Calculated properties

According to r2SCAN+rVV10, pyridine adsorbed on the clean Al(111) surface (molecular adsorbate, areal density 0.91 nm⁻²) has a Φ(with adsorbate) − Φ(without adsorbate) of -1.38 eV.

At the r2SCAN+rVV10 level, SiHMe3 adsorbed on bare Ti(0001) (molecular adsorbate, areal density 0.84 nm⁻²) (remark: the slab's magnetism is unchecked; the slab's magnetism is probably much exaggerated; at best metastable, as a reacted form is lower in r2SCAN+rVV10) shows a Φ(with adsorbate) − Φ(without adsorbate) of -0.80 eV and a modulus of the adsorbate's Hirshfeld-projected spin magnetic moment of 0.45 μ_B.

According to rev-vdW-DF2, atomic Al adsorbed on Al-terminated θ-CuAl2(001) precovered with 8.2 N per nm² (cell cross-section 1.46 nm^2) (remark: the surface itself rearranges; the layer rearranges into a higher form than its reference, and a lower one may exist; an adsorbed atom has sunk below the surface; the search may have missed a lower arrangement of the layer; may include a further rebuilding of the surface) has a change in surface work function after adsorption of -0.18 eV and a largest harmonic frequency of the adsorbed species of 341 cm⁻¹.